Simulation summary

## Y₄NiPt₃Sb₄ (P4̄3m, #215)
DFT (PBE) results
incompressibility: 96 GPa

## InGa2Bi3 (I-4m2)
DFT (PBE) results
incompressibility: 34 GPa